Calculated properties

Task: estimate the PBE0-1/3 result for Sn₄Hg₂S₃Te₃ (Pm).
Answer: theoretical band gap 1.75 eV

Q: What does r2SCAN+rVV10 give for a neutral vacancy on the Ba sublattice (V_Ba) (site 2 of 2) in Ba₂PtNi (R3m) (28-atom supercell, referenced to the pure elements) (remark: doubtful: it includes the strain energy of another functional's geometry)?
A: The defect formation energy is 2.34 eV.

Task: estimate the HSE06 result for CsAuSe₂S (001) (C2/c) (3.5 Å thin film).
Answer: ionization potential 5.31 eV

Task: estimate the HSE06 result for Ge at the Al position (Ge_Al) in BaMgPdAl (R3m) (site fraction 1/8) (remark: doubtful: it includes the strain energy of another functional's geometry).
Answer: substitution energy -0.48 eV

Q: What does HSE06 give for InGa₃P₃As (11-20) (R3m) (9.9 Å thin film)?
A: The ionization potential is 5.55 eV.

Q: What does PBEsol give for the (110) surface of V2NbTa2C5 (I4/mmm) (8.7 Å film)?
A: The work function is 3.85 eV.

Task: estimate the HSE06 result for a neutral vacancy on the O sublattice (V_O) in Sc₅O₂ (P-1) (28-atom supercell).
Answer: density of states within about 0.4 eV of the Fermi level 0.736 states/eV per atom

Task: estimate the PBEsol result for the (110) surface of HgGeSe (Pmn21) (6.6 Å film).
Answer: mean distance to the nearest neighbour 2.603 Å, distance between the film's outermost nuclei 4.413 Å and shortest distance between two atoms 2.509 Å